First-principles data

LaNi₂O₄ (I4₁/a) was studied in PBEsol+DMFT, where its max. long-lived d moment (PM state) equals 1.360 μB, its highest instantaneous on-site magnetic moment of the d electrons equals 1.606 μB and its quasiparticle mass renormalization equals 6.785.